SCAN run on L21 ZrPd₂Al, under biaxial strain of +3% in the (001) plane finished: theoretical band gap E_g = 0.0 eV [experiment: unstrained ZrPd2Al (Heusler, Fm-3m): band gap 0 eV (a metal, no gap)]
r2SCAN+rVV10 run on CuAsTe (space group #31) finished: electronic DOS in a window of about ±0.2 eV centered on the Fermi energy = 0.403 states/eV per atom
DFT-r2SCAN run on InFeB₂O₆ (space group #148), under uniaxial strain of -2% in the [112̄0] direction (remark: not the ground state) finished: frequency of the lowest Γ-point optical mode (negative values denote imaginary frequencies) = 174.1 cm⁻¹
DFT-HSE06 run on CaZn2GaAl (space group I-4m2) finished: ΔE_f = -0.3 eV per atom
DFT-PBEsol run on MgCu₂Sn (space group #123) finished: ΔE_f = 0.0 eV per atom
DFT-r2SCAN run on β-ZrSi (space group Cmcm), +3% biaxial strain in the (010) plane (remark: without LO-TO splitting) finished: ω_max(Γ) = 351 cm⁻¹
DFT-PBEsol run on InGaAl₂O₆ (space group #148) finished: electron band mass = 0.31 m_e
HSEsol run on strontium peroxide (space group #63), under uniaxial strain of +2.25% in the [001] direction finished: theoretical band gap E_g = 4.3 eV
DFT-HSE06 run on KLiMgTe₂ (space group #156) finished: electron band mass = 0.22 m_e
TM run on MgZnGe₂As₄ (space group #82) finished: theoretical minimum direct band gap = 0.701 eV
DFT-PBEsol run on PtAu₅ (space group #12), 8 GPa finished: average volume per atom = 16 Å3/atom
DFT-PBEsol run on SrRuNiSi₂ (space group #119) finished: electronic DOS in a window of about ±0.2 eV centered on the Fermi energy = 0.392 states/eV per atom, G_VRH = 70.91 GPa, isotropic Young's modulus in the Voigt–Reuss–Hill (VRH) scheme = 171.3 GPa, elastic stiffness coefficient c11 = 214.7 GPa, elastic stiffness coefficient c12 = 86.80 GPa, elastic stiffness coefficient c13 = 60.65 GPa
optB88-vdW run on Ti₃MoC₄ (space group #166) finished: ΔE_f = -0.8 eV per atom
DFT-HSE06 run on Li₂TlAsCl₆ (space group #148) finished: average volume per atom = 27 Å3/atom
DFT-PBEsol run on Ge₃Si₂C (space group #156), under biaxial strain of -1% in the (101̄0) plane finished: average volume per atom = 18 Å3/atom
PET-OMat-S+D3(BJ) (machine-learned potential) run on Te₂As₂S (space group #166) finished: average volume per atom = 25 Å3/atom
DFT-PBEsol run on Ta₂WGe₆ (space group #21) (remark: without LO-TO splitting) finished: ω_max(Γ) = 259 cm⁻¹
rMS-RPBEl run on RbK₂YI₆ (space group #148) finished: energy relative to the composition-weighted average of Rb₃YI₆ and K₃YI₆ in their R3̄ forms = 0.661 meV atom⁻¹
DFT-PBEsol run on TiAu₄ (space group #87), under biaxial strain of +0.8% in the (110) plane finished: theoretical band gap E_g = 0.0 eV
DFT-HSE06 run on MgTiPd₂ (space group #71) finished: electronic DOS in a window of about ±0.4 eV centered on the Fermi energy = 0.611 states/eV per atom
HSE06+BSE run on rubidium tellurite (space group #150) finished: lowest direct exciton binding energy = 1.802 eV, lowest optically allowed excitonic transition energy = 3.388 eV, n_BSE(589 nm) = 1.832
MACE-MPA-0 (machine-learned potential) run on Hf2NbC3 (space group P-3m1), +1.6% uniaxial strain along [0001], other dimensions held (remark: without LO-TO splitting) finished: ω_max(Γ) = 619 cm⁻¹
DFT-PBEsol run on Mg3Zn4O7 (space group R3m), +1% biaxial strain in the (0001) plane finished: theoretical minimum direct band gap = 1.190 eV
DFT-PBEsol run on La2SnN (space group R-3m) finished: frequency of the lowest Γ-point optical mode (negative values denote imaginary frequencies) = 68.51 cm⁻¹
MS2 run on SnSi₆C (space group #111), under biaxial strain of +1.2% in the (001) plane finished: average volume per atom = 19 Å3/atom
rev-vdW-DF2 run on indium monotelluride (space group #160), -4.5% biaxial (0001) strain at constant perpendicular cell length finished: frequency of the lowest Γ-point optical mode (negative values denote imaginary frequencies) = 32.85 cm⁻¹
DFT-PBEsol run on TaIrAl (space group #107) finished: directionally averaged resistivity–mean free path product = 11.20 10⁻¹⁶ Ω m², in-plane ρ_0 × λ (⊥ c) = 11.82 10⁻¹⁶ Ω m², ρλ figure of merit for c-axis transport = 10.13 10⁻¹⁶ Ω m², ν_VRH = 0.278, longitudinal wave velocity of the polycrystalline aggregate = 5.075 km s⁻¹, transverse acoustic velocity v_T in polycrystalline form = 2.814 km s⁻¹
PET-OMat-S (machine-learned potential) run on Cr₃N (space group #187), fixed Co₃N cell finished: frequency of the lowest Γ-point optical mode (negative values denote imaginary frequencies) = -144.2 cm⁻¹
PET-OMat-S (machine-learned potential) run on SnGe₄C (space group #119) (remark: doubtful: the cell is unstable against strain in DFT) finished: elastic stiffness coefficient c44 = 38.22 GPa, ν_VRH = 0.295, empirical-model Hv = 4.789 GPa, longitudinal wave velocity of the polycrystalline aggregate = 4.458 km s⁻¹, transverse acoustic velocity v_T in polycrystalline form = 2.404 km s⁻¹, elastic-constant Debye temperature T_D = 288.5 K
DD-PBE0 run on Sc₂YAlN₄ (space group #156) finished: theoretical minimum direct band gap = 2.921 eV
DFT-PBEsol run on Mg₂Hg₄Se₅Te (space group #156), fixed Mg₂Cd₄Se₅Te cell (remark: without LO-TO splitting) finished: ω_max(Γ) = 285 cm⁻¹
r2SCAN+D3(BJ)-ATM run on RbK2NaBr4 (space group P2/m) finished: frequency of the lowest Γ-point optical mode (negative values denote imaginary frequencies) = 39.48 cm⁻¹, average electronic part of the relative permittivity = 2.521, mean long-wavelength refractive index = 1.588